Computed values

When the gas-phase dissociative ionization e⁻ + AlF3 → AlF2 + F⁺ + 2 e⁻ is calculated with r²SCAN-D4//ωB97X-D3(BJ) (remark: not checked against measurements), the thermochemical reaction threshold ΔE(0 K) is 24.01 eV.
We ran B2GP-PLYP-D3(BJ)//ωB97X-D3(BJ) on the gas-phase dissociative electron attachment e⁻ + AlMeF2 → AlF2⁻ + CH3 (remark: not checked against measurements) and found that its thermochemical reaction threshold ΔE(0 K) is 1.67 eV.
When the H⁻ + Al(NH2)⁺ ion-pair channel of gas-phase AlH(NH2) under electron impact is calculated with PBE0-D3(BJ)//ωB97X-D3(BJ) (remark: not checked against measurements), the thermochemical reaction threshold ΔE(0 K) is 9.55 eV.
We ran r²SCAN-D4//ωB97X-D3(BJ) on the gas-phase dissociative ionization e⁻ + SiH2(thf) → SiH(thf) + H⁺ + 2 e⁻ (thf: tetrahydrofuran) (remark: not checked against measurements) and found that its thermochemical reaction threshold ΔE(0 K) is 16.77 eV.
We ran PBE0-D3(BJ)//ωB97X-D3(BJ) on the gas-phase dissociative electron attachment e⁻ + Ni(CO)2(NMe3) → Ni(CO)2⁻ + NMe3 (remark: not checked against measurements; the double hybrid and the other functionals disagree) and found that its thermochemical reaction threshold ΔE(0 K) is 0.34 eV.
When the gas-phase dissociative electron attachment e⁻ + Rh(allyl)3 → Rh(allyl)2 + allyl⁻ is calculated with PBE0-D3(BJ)//ωB97X-D3(BJ) (remark: not checked against measurements), the thermochemical reaction threshold ΔE(0 K) is 1.56 eV.
When the gas-phase dissociative ionization e⁻ + Si(GeH3)(OMe)3 → Si(OMe)3 + GeH3⁺ + 2 e⁻ is calculated with B2GP-PLYP-D3(BJ)//ωB97X-D3(BJ) (remark: not checked against measurements), the thermochemical reaction threshold ΔE(0 K) is 11.23 eV.
When the gas-phase dissociative electron attachment e⁻ + LaFCl2 → LaCl2 + F⁻ is calculated with PBE0-D3(BJ)//ωB97X-D3(BJ) (remark: not checked against measurements), the thermochemical reaction threshold ΔE(0 K) is 3.40 eV.
When the gas-phase ion-pair formation e⁻ + FeCpH(CO) → FeH(CO)⁺ + Cp⁻ + e⁻ is calculated with PBE0-D3(BJ)//ωB97X-D3(BJ) (remark: not checked against measurements), the thermochemical reaction threshold ΔE(0 K) is 9.13 eV.
When dissociative electron ionisation of an isolated InCl2Br molecule into InCl2⁺, atomic bromine and 2 outgoing electrons is calculated with r²SCAN-D4//ωB97X-D3(BJ) (remark: not checked against measurements), the thermochemical reaction threshold ΔE(0 K) is 11.38 eV.
When the gas-phase ion-pair formation e⁻ + CH2FCHF2 → CH2FCF2⁺ + H⁻ + e⁻ (parent molecule: 1,1,2-trifluoroethane) is calculated with PBE0-D3(BJ)//ωB97X-D3(BJ) (remark: not checked against measurements), the thermochemical reaction threshold ΔE(0 K) is 11.84 eV.
When the gas-phase dissociative electron attachment e⁻ + SiHEt2 → SiEt2 + H⁻ is calculated with B2GP-PLYP-D3(BJ)//ωB97X-D3(BJ) (remark: not checked against measurements), the thermochemical reaction threshold ΔE(0 K) is 2.29 eV.
When the gas-phase ion-pair formation e⁻ + Hf(MeCp)(NMe2) → Hf(MeCp)⁺ + NMe2⁻ + e⁻ is calculated with r²SCAN-D4//ωB97X-D3(BJ) (remark: not checked against measurements; a ground state's spin is unsure), the thermochemical reaction threshold ΔE(0 K) is 9.13 eV.
We ran ωB97M-V//ωB97X-D3(BJ) on Br⁻ production by DEA to gas-phase BHBr2 with BHBr as the neutral fragment (remark: not checked against measurements) and found that its thermochemical reaction threshold ΔE(0 K) is 1.17 eV.
When the gas-phase dissociative electron attachment e⁻ + ZrCl(OMe)2 → Zr(OMe)2 + Cl⁻ is calculated with CCSD(T)//ωB97X-D3(BJ) (remark: not checked against measurements; a ground state's spin is unsure), the thermochemical reaction threshold ΔE(0 K) is 1.90 eV.
We ran CCSD(T)//ωB97X-D3(BJ) on the gas-phase dissociative electron attachment e⁻ + NiCl → Ni⁻ + Cl (remark: not checked against measurements) and found that its thermochemical reaction threshold ΔE(0 K) is 2.61 eV.
We ran ωB97M-V//ωB97X-D3(BJ) on F⁻ production by DEA to gas-phase Si(GeH3)F3 with Si(GeH3)F2 as the neutral fragment (remark: not checked against measurements) and found that its thermochemical reaction threshold ΔE(0 K) is 3.47 eV.
We ran CCSD(T)//ωB97X-D3(BJ) on the polar dissociation of an isolated HfO(OH)2 molecule to HfO(OH)⁺ and OH⁻ by electron impact (remark: not checked against measurements) and found that its thermochemical reaction threshold ΔE(0 K) is 10.63 eV.
When the gas-phase dissociative ionization e⁻ + RuOBr → RuO + Br⁺ + 2 e⁻ is calculated with PBE0-D3(BJ)//ωB97X-D3(BJ) (remark: not checked against measurements; a ground state's spin is unsure), the thermochemical reaction threshold ΔE(0 K) is 14.85 eV.
When the gas-phase dissociative ionization e⁻ + GeH3(SiH3) → GeH2(SiH3) + H⁺ + 2 e⁻ is calculated with CCSD(T)//ωB97X-D3(BJ) (remark: not checked against measurements), the thermochemical reaction threshold ΔE(0 K) is 17.09 eV.
We ran r²SCAN-D4//ωB97X-D3(BJ) on the WO2Br + Br⁺ + 2e⁻ channel in the electron ionization of gas-phase WO2Br2 (remark: not checked against measurements) and found that its thermochemical reaction threshold ΔE(0 K) is 15.92 eV.
We ran PBE0-D3(BJ)//ωB97X-D3(BJ) on the gas-phase dissociative ionization e⁻ + ZnMe2(NHMe2) → ZnMe2⁺ + HNMe2 + 2 e⁻ (remark: not checked against measurements) and found that its thermochemical reaction threshold ΔE(0 K) is 9.18 eV.
When the gas-phase dissociative ionization e⁻ + InMe2(OH) → InMe(OH)⁺ + CH3 + 2 e⁻ is calculated with ωB97M-V//ωB97X-D3(BJ) (remark: not checked against measurements), the thermochemical reaction threshold ΔE(0 K) is 9.32 eV.
We ran r²SCAN-D4//ωB97X-D3(BJ) on the gas-phase dissociative electron attachment e⁻ + ZrCp(NH2)3 → ZrCp(NH2)2 + NH2⁻ (remark: not checked against measurements) and found that its thermochemical reaction threshold ΔE(0 K) is 3.32 eV.